First-principles data

MS-PBEl predicts that a neutral Rh vacancy in RuRh3 (Pm-3m) (32-atom cell, Rh-rich) (remark: doubtful: it includes the strain energy of another functional's geometry) has a defect formation energy of 2.45 eV.